Calculated properties

Si2SSe3 (#5); PET-OMat-S (machine-learned potential); bulk modulus B 19 GPa